crystal, system, theory, remark, work function φ [eV]
HfZrTe2Se2, "sheet, -0.8% in-plane biaxial strain", HSE06, "doubtful: the step to a band edge, which was taken from another method's bands, may not hold here", 4.95
ZnGeSe3, sheet, LDA, doubtful, 6.32
Ga2Se2Te, "sheet, at the lattice parameters of Sb2Se2Te", PBE, doubtful, 5.89
ReMoSe4, sheet, PBEsol, -, 4.36
carbon, "sheet, +1.6% in-plane biaxial strain", PBEsol, doubtful, 4.45
Sn2S3Se, "sheet, on the lattice of Mo2S3Se", PBEsol, doubtful, 5.23
HfPtS2Te2, "sheet, uniaxial strain ε_yy = +1%, y in-plane and ⊥ shortest lattice vector", r2SCAN, doubtful, 4.52
Ti2Te3S, "sheet, -1.5% in-plane biaxial strain", r2SCAN, doubtful, 4.99
HfVS4, "sheet, +2% in-plane biaxial strain", PBE, -, 5.99
TaS2, sheet, WC, -, 5.19
ScTe3, sheet, HSE06, doubtful: this k-mesh is coarse for a metal, 5.31
Mo2ReS5Se, sheet, LDA, doubtful, 4.16
chromium diselenide, sheet, r2SCAN, -, 6.07
MoSTe, sheet, r2SCAN, -, 4.49
ZnSiS3, sheet, PBE, doubtful, 5.26
gallium antimonide, "sheet, at the lattice parameters of AlSb", PBEsol, doubtful, 4.06